When the As_{Si}-B_{Si} complex in alpha-quartz SiO2 (P3221) (charge +1, spin 1/2, about C1 symmetry, nucleus: O with 2 Si at 1.61 to 1.63 Å, 4.72 Å from the atom with the most spin) is calculated with r2SCAN on HSE06 geometries (remark: HSE06, which gave the structure, may spread the hole too far), the ¹⁷O CQ is -5.33 MHz and the atomic spin population (Voronoi partitioning) is 0.016 electrons.